HSE06 ΔSCF on r²SCAN geometries predicts that an O atom (of a hydroxyl; neighbours In at 2.16 Å (which has 6 O), In at 2.25 Å (6 O), Zn at 2.26 Å (5 O), Zn at 2.45 Å (5 O); H at 0.969 Å; 0.97 Å from the defect) at interstitial H (charge +1; as a hydroxyl; nearest metals In at 2.5 Å, Zn at 2.5 Å, Zn at 2.7 Å, Zn at 2.7 Å and In at 2.7 Å) in non-crystalline InGaZnO4 formed by cooling at 270 kelvin per picosecond (remark: a learned potential made the glass; without the cell's charged background, about 0.2 eV higher per unit of positive charge) has an O 1s XPS binding energy shift vs. the mean over O atoms in the defect-free film of 1.49 eV.
ωB97M-V//ωB97X-D3(BJ) predicts that the gas-phase dissociation MgCl(NHMe)⁻ → Mg(NHMe)⁻ + Cl (remark: not checked against measurements) has an energy change on dissociation at 0 K of 4.37 eV.
ωB97M-V/SMD//B3LYP-D4 predicts that the first intermediate in the aqueous cleavage of the Si-O bond of Si(OPO(OH)2)(OSiH3)2-OSiH3 (a cluster model of SiO2) by HF with H3O⁺ (3 further explicit waters, etchant at 1 mol/L, its parts already together, associative path; at this point: adduct) has a Wiberg bond order between the central Si and the leaving O of 0.53, a net atomic charge of the silicon centre from intrinsic atomic orbitals of 1.91 e, an intrinsic atomic orbital (IAO) charge of the departing oxygen of -0.97 e and a Wiberg bond index of the newly formed Si–F bond of 0.45.
HSE06 on r²SCAN geometries gives an In atom (bonded to 6 O; 3.63 Å from the defect) at an O vacancy (charge 0; the missing O was bonded to 3 In; nearest metals In at 1.3 Å, In at 1.9 Å, In at 2.6 Å, In at 3.6 Å and Zn at 3.8 Å) in amorphous In-Ga-Zn oxide (In:Ga:Zn = 3:1:2) (remark: such values missed their lab check, which had only other elements; a learned potential made the glass) a C_Q (e²qQ/h) of ¹¹⁵In of -228 MHz.
r²SCAN-D4//PBE0-D3(BJ) gives gaseous IrCl2 (remark: spin-orbit coupling is treated only roughly) a quartet-to-broken-symmetry-doublet energy difference of 41.6 kJ/mol.
r²SCAN on r²SCAN+rVV10 geometries predicts that the reaction Si-N + H2O → Si-OH + H-N of one molecule with one Si-N bond in Si36N22C28H54 model of a-SiCN:H at 39 at% H (one typical site, r(Si–N) = 1.77 Å, CN of attacked Si = 1 N + 3 C, CN of leaving N = 3 Si, θ(Si–N–Si) = 113°, 119° from the reacting bond) (remark: the same calculation in r2SCAN+rVV10 missed its lab check on reaction energies; the glass is a bond-switching model) has a ΔE_r with respect to the isolated gas molecule and the empty glass host (exothermic if < 0) of 0.49 eV.
DD-PBE0 on HSE06 geometries predicts that the hydrogen–vacancy complex (H_i–V_Si) in 3C-SiC (space group F-43m) (3C polytype, charge 0, spin 3/2, about C3v symmetry, nucleus: C with 4 Si at 1.88 to 1.90 Å, 2.91 Å from the atom with the most spin, mean of 3 alike) (remark: a state with opposed spins is lower; not HSE06's ground state) has a ¹³C isotropic hyperfine parameter a_iso of 5.80 MHz, a ¹³C anisotropic hyperfine parameter b (A∥ = a + 2b) of 1.71 MHz and a net spin within the atom's Voronoi cell of 0.045 electrons.
B3LYP-D4/C-PCM gives the first transition state in the aqueous cleavage of the Si-Si bond of Si(OH)-Si at a corner of a ten-atom cage cut from silicon and capped with H, as on a (111) face (a cluster model of silicon) by F⁻ (3 further explicit waters, etchant at 1 mol/L, associative path; at this point: Si-F forms) a Si-Si bond distance (bond to the leaving group) of 2.352 Å, a magnitude of the unstable-mode frequency of 121 cm⁻¹, a r(Si–F, forming) of 2.147 Å and a ∠(forming bond, bond to LG) of 86 deg.